Simulation summary

According to r2SCAN+rVV10, 1L CuInP2Se6 (CuInP2S6 prototype) (at -4% biaxial strain, relaxed from a polar start, dipole pointing down) (remark: not checked against measurements; it has no polar well) has a valence band maximum relative to the vacuum above (at K) of -5.008 eV and a conduction band minimum relative to the vacuum above (at Γ) of -3.842 eV.
According to hybrid DFT (HSE06), interstitial H in a-InGaZnO4 at a reduced density of 5.53 g/cm³ (Δμ = 0 relative to ½H2, EF = CBM, sample 3 with 168 atoms) (remark: a learned potential made the glass; not checked against measurements) has a formation energy at the most stable site (charge +1) of -1.04 eV.
At the HSE06 on HSE06+D3(BJ) geometries level, an O atom (bonded to 3 Hf at 2.04 to 2.16 Å; 3.1 Å from the defect's centre; 6.1 Å into the amorphous HfO2 from the other interface) at an O vacancy (charge 0; 6.4 Å into the amorphous HfO2 from the interface) in a stack of a-HfO2/1L-WSe2 heterostructure (remark: one small model of the interface) shows an intrinsic-atomic-orbital (IAO) charge of O (ground state) of -0.75 e.
According to hybrid DFT (HSE06), La substituting for Al (La_{Al}) in ordered Ga0.875Al0.125As [F-43m, No. 216] (atomically ordered alloy, each species in equilibrium with its pure elemental phase) (remark: a hybrid suits this metal reservoir poorly; not checked against measurements) has a formation energy with Fermi level in mid gap of 0.67 eV, a most stable charge with Fermi level in mid gap of 0.00 e and a formation energy with Fermi level at valence band top (charge 0) of 0.67 eV.
According to PBE0-D3(BJ)/SMD//B3LYP-D4, the aqueous cleavage of the Si-Si bond of Si(NH2)3-SiH3 (a cluster model of silicon-rich nitride) by OH⁻ (extra explicit waters: 3, etchant: 1 M, mechanism: associative) (remark: this method missed its lab check) has a Gibbs energy barrier at 25 °C (largest rise from the reactants or any minimum reached first) of 61.8 kJ/mol and a log10 of the Eyring rate per bond in s⁻¹ (25 °C, 1 mol/L of etchant) of 2.0.
At the HSE06 ΔSCF on r2SCAN+rVV10 geometries level, an O atom (in a molecule with no bond to the surface; bonded to C; accepting an H bond from O) of intact adsorbed butanal on α-cristobalite SiO2(101) surface with 2.4 OSi(CH3)3 and 2.4 OH groups per nm² (surface coverage 0.61 nm⁻²) (remark: its lab check passed, but had no case like this; one of several forms of this termination; at best metastable, as a reacted form is lower; less sure, as electrons probably drifted into a level that the hole pulls down) shows a core-level O 1s binding energy (from the vacuum level of the adsorbate-free surface, calibrated to one measured line) of 537.49 eV and a core-level O 1s binding-energy shift (relative to the substrate's own line) of 0.26 eV.
According to r2SCAN+rVV10, the etch step (*Si)GeCl3 + Cl(g) → *Si• + GeCl4(g) (Cl• breaking the last Ge-Si back bond, from the Ge side; once the site has reacted with 2 Cl2) on (100)-(2×1) Si0.5Ge0.5 with one Cl on each dimer atom (initial bond lengths at one Ge site: Ge–Cl 2.17, 2.18, 2.19 Å, Ge–Si 2.53 Å, cell area 1.22 nm²) (remark: not checked against measurements; includes the strain of a crowded layer; one random arrangement of the alloy; without the halogen atom's spin-orbit coupling) has an adsorption energy before reaction (negative if bound) of -0.36 eV, a reaction energy (from the separated reactants to the separated products) of -3.65 eV and a reaction energy (from the separated reactants to the adsorbed products, before desorption) of -4.00 eV.
According to optB88-vdW//rev-vdW-DF2, SiH3 adsorbed on Cl-precovered Rh(211) with 5.6 Cl atoms per nm² (cell cross-section 1.07 nm^2) (remark: the same calculation in rev-vdW-DF2 missed its lab check on clean surfaces; an adsorbed state may be short-lived) has a formation energy (against SiH4(g) and H2(g)) of -1.77 eV.
At the optB86b-vdW on r2SCAN geometries level, Mn migration by the vacancy mechanism in ZrC [Fm-3m] (on C's site, paired with a vacancy of C) shows a magnetic moment of Mn (at the transition state) of 1.81 μB.
At the HSE06 on r2SCAN geometries level, heavily carbon-doped AlP (F-43m, 1.5×10²¹ dopant atoms/cm³ on 6.25% of the phosphorus sites) (periodically repeated neutral dopants, lattice constants fixed at the undoped r2SCAN values, no SOC) (remark: not checked against measurements) shows a number of free holes per dopant of 1 and a computed band gap of the undoped host of 2.284 eV.
At the r2SCAN+rVV10 level, aluminum-doped Hf0.25Zr0.75O2 in the polar Pca2_1 phase, Al on 6.25% of cation sites with compensating V_O on 1.56% of O sites (stress-free, one Zr23Hf7Al2O63 SQS, most favourable unconstrained ferroelectric reversal path identified in a cell of 32 f.u.) (remark: not checked against measurements) shows a switching barrier of 27.6 meV per formula unit.
According to hybrid DFT (HSE06), single In adatom on a freestanding 1T-ZrS2 monolayer (remark: a shallow level, mostly set by the cell's size; depends on the cell's size; such values missed their lab check) has a transition level above valence band (+1/0) of 1.80 eV, a transition level below conduction band (+1/0) of 0.25 eV and a transition level relative to the vacuum level (+1/0) of -5.31 eV.
At the r2SCAN+rVV10 level, a surface O atom (bonded to 3 Hf, and to Mg of the adsorbate; 0.6 Å below the adsorbate-free surface's top heavy atom; one of 2 alike) beside intact adsorbed MgCp2 on pristine monoclinic HfO2(-111) (surface coverage 0.76 nm⁻²) (remark: partly dissociated, with a bond stretched by over 18%) shows a shortest bond length O-Hf of 2.14 Å, a longest bond length O-Hf of 2.34 Å and a bond length O-Mg (to the adsorbate) of 2.13 Å.
At the transition-state theory with Eckart tunneling on ωB97M-V//ωB97X-D3(BJ) level, the gas-phase protolysis TaH3Cp2 + HCl → TaH3CpCl + CpH (remark: this method missed its lab check on rates) shows a log10 of the rate constant in cm³ molecule⁻¹ s⁻¹ (100 °C, high-pressure limit) of -36.4, a log10 of the rate constant in cm³ molecule⁻¹ s⁻¹ (200 °C, high-pressure limit) of -31.4, a log10 of the rate constant in cm³ molecule⁻¹ s⁻¹ (300 °C, high-pressure limit) of -28.1 and a log10 of the rate constant in cm³ molecule⁻¹ s⁻¹ (400 °C, high-pressure limit) of -25.8.
According to rev-vdW-DF2, parallel (P) GaSe-type AlSe on HfSe2, stacked AbC AbbA from bottom to top (stacking listed bottom to top, anions in uppercase, layers strained to a common in-plane lattice constant) (remark: not checked against measurements) has a computed band gap of 0.53 eV.
At the PBEsol on HSE06 geometries level, Fe on Ga's site next to Ge on Ga's site in β-Ga2O3 [C2/m] (charge +1, spin 5/2, on the Ga site with 4 O at a mean 1.84 Å and the Ga site with 6 O at a mean 2.00 Å, about C1 symmetry, nucleus: Ga with 4 O at 1.83 to 1.86 Å, 3.28 Å from the atom with the most spin) shows a quadrupole coupling eQVzz/h of ⁶⁹Ga of 13.9 MHz and a net spin on the atom (in its Voronoi cell) of 0.010 electrons.